Ga<sub>5</sub>AlP<sub>2</sub>Sb<sub>4</sub> (#1), neutral Ga vacancy (VGa) (site 3 of 3), 24-atom simulation cell, with respect to the elemental phases by GGA-PBEsol (remark: doubtful) => defect formation energy 2.23 eV
intermetallic Zr<sub>4</sub>TiZn (#65), neutral Zr vacancy (VZr) (site 1 of 2), 36-atom simulation cell, with respect to the elemental phases by vdW-DF3-opt1 (remark: doubtful: it includes the strain energy of another functional's geometry) => defect formation energy 2.39 eV
ordered Zr<sub>0.5</sub>Ti<sub>0.5</sub>Pd<sub>7</sub> (#123), neutral Pd vacancy (VPd) (site 2 of 5), 32-atom simulation cell, with respect to the elemental phases by HSE (remark: doubtful: it includes the strain energy of another functional's geometry) => defect formation energy 1.26 eV
ordered Cd<sub>0.8</sub>Zn<sub>0.2</sub>S<sub>0.2</sub>Te<sub>0.8</sub> (#8), neutral Zn-on-Cd antisite defect (ZnCd) (site 2 of 4), 30-atom simulation cell, with respect to the elemental phases by r²SCAN => defect formation energy -0.01 eV
Mn12Ge5 (R32), neutral Ge vacancy (11-fold site), 34-atom cell, Mn-rich by r²SCAN => defect formation energy 1.04 eV
intermetallic BaCo<sub>2</sub>Ga<sub>9</sub> (#191), neutral Ga vacancy (VGa) (10-fold site), 24-atom simulation cell, with respect to the elemental phases by r²SCAN => defect formation energy 1.31 eV
intermetallic YPt<sub>6</sub>Ga (#123), neutral Pt vacancy (VPt) (next to 2 Ga, 8 Pt and 2 Y), 32-atom simulation cell, with respect to the elemental phases by r2SCAN+SOC (remark: doubtful: it includes the strain energy of another functional's geometry) => defect formation energy 1.21 eV
intermetallic Ir<sub>4</sub>Pt<sub>5</sub> (#139), neutral Pt vacancy (VPt) (next to 6 Ir and 6 Pt), 27-atom simulation cell, Ir-rich chemical potentials by rev-vdW-DF2 (remark: doubtful: it includes the strain energy of another functional's geometry) => defect formation energy 1.18 eV
intermetallic V<sub>6</sub>PtNi (#200), neutral Pt vacancy (Vac<sub>Pt</sub>), 32-atom simulation cell, with respect to the elemental phases by vdW-DF2 (remark: doubtful: it includes the strain energy of another functional's geometry) => defect formation energy 2.97 eV
Ti3Ta2Ge3 (P63/mcm), neutral Ti vacancy, 32-atom cell, from the pure elements by MACE-MPA-0 (machine-learned potential) => defect formation energy 2.55 eV
Nb<sub>4</sub>InTe<sub>4</sub>Se<sub>4</sub> (#216), neutral Nb vacancy (VNb), 52-atom simulation cell, with respect to the elemental phases by PET-OMAD-S (machine-learned potential) => defect formation energy 2.45 eV
Na<sub>2</sub>RhF<sub>6</sub> (sodium rhodium fluoride) (#162), neutral H at an interstitial site (H<sub>i</sub>), 27-atom simulation cell, with respect to the elemental phases by SevenNet-l3i5+D3(BJ) (machine-learned potential) => defect formation energy -1.37 eV
Zn<sub>2</sub>PBr (#122), neutral Zn vacancy (VZn), 32-atom simulation cell, with respect to the elemental phases by GGA-PBEsol => defect formation energy 1.36 eV
Nb6Mo5Ge (C2/m), neutral Ge-on-Mo antisite (site 2 of 3), 24-atom cell, from the pure elements by r²SCAN => defect formation energy -0.14 eV
intermetallic TiCo<sub>4</sub>Cu (#216), neutral Co-on-Ti antisite defect (CoTi), 24-atom simulation cell, with respect to the elemental phases by GGA-PBEsol (remark: doubtful) => defect formation energy 2.59 eV
cubic spinel CdIn<sub>2</sub>O<sub>4</sub>, neutral Na at an interstitial site (Na<sub>i</sub>), 28-atom simulation cell, with respect to the elemental phases by r²SCAN (remark: doubtful: it includes the strain energy of another functional's geometry) => defect formation energy 0.59 eV
ordered Ta<sub>0.75</sub>Nb<sub>0.25</sub>P (#44), neutral P vacancy (VP) (next to 1 Nb and 5 Ta), 32-atom simulation cell, with respect to the elemental phases by HSE (remark: doubtful: it includes the strain energy of another functional's geometry) => defect formation energy 4.70 eV
TaNbC2 (R3m), neutral C vacancy (site 1 of 2), 28-atom cell, from the pure elements by r2SCAN-L (remark: doubtful: it includes the strain energy of another functional's geometry) => defect formation energy 1.95 eV
intermetallic Ta<sub>2</sub>Pt<sub>9</sub>Ag (#123), neutral Pt vacancy (VPt) (site 2 of 4), 24-atom simulation cell, with respect to the elemental phases by r2SCAN-L (remark: doubtful: it includes the strain energy of another functional's geometry) => defect formation energy 1.66 eV
ordered In<sub>0.875</sub>Al<sub>0.125</sub>P<sub>0.125</sub>As<sub>0.875</sub> (#25), neutral In vacancy (VIn) (site 5 of 7), 32-atom simulation cell, with respect to the elemental phases by MACE-MPA-0 (machine-learned potential) => defect formation energy 3.18 eV
ordered ZnS<sub>0.25</sub>Se<sub>0.5</sub>Te<sub>0.25</sub> (#38), neutral Zn vacancy (VZn) (next to 2 Se and 2 Te), 32-atom simulation cell, with respect to the elemental phases by r2SCAN+D3(BJ)+SOC => defect formation energy 2.40 eV
HfNbSn<sub>2</sub>S<sub>8</sub> (hafnium niobium tin sulfide), neutral Hf-on-Sn antisite defect (HfSn) (site 1 of 2) in a sheet, 36-atom simulation cell, with respect to the elemental phases by HSE (remark: doubtful: it includes the strain energy of another functional's geometry) => defect formation energy -3.85 eV
ZrNb4CrC6 (P2/m), neutral C interstitial, 24-atom cell, from the pure elements by HSE (remark: not the ground state; doubtful: it includes the strain energy of another functional's geometry) => defect formation energy 3.55 eV
InGa3Al2P6 (C222), neutral Ga interstitial, 24-atom cell, from the pure elements by r2SCAN+D3(BJ) => defect formation energy 4.10 eV